Task: estimate the DFT (r2SCAN) result for a random alloy of SrZr0.875Sn0.125O3 (No. 140) (remark: The cell didn't keep the structure that is given, since the atoms of one kind of site moved 0.36 Å together, so its values are those of a distorted form).
Answer: ⟨Zr–O⟩ bond length 2.10 Å and ⟨Sn–O⟩ bond length 2.07 Å

Task: estimate the r2SCAN+rVV10 result for NbOF3 (No. 63).
Answer: exfoliation energy (E_exf) 26.5 meV/Å², E_exf 83 meV per atom, monolayer ionization energy 10.12 eV, electron affinity of an isolated layer 6.96 eV and layer thickness z_max − z_min from atomic coordinates 3.64 Å

Task: estimate the PBE0 result for the molybdenum–vacancy complex (MoIn–VIn) in bixbyite In2O3 (No. 206) (remark: the host may rearrange around Mo_In–v_In(+3)).
Answer: (+3/0) defect level above the top of the valence band 1.59 eV

Task: estimate the DFT (r2SCAN) result for a (11-20)-oriented surface of ScPtIn (No. 189) (outermost layer Sc, subsurface 3 Pt).
Answer: WF 3.9 eV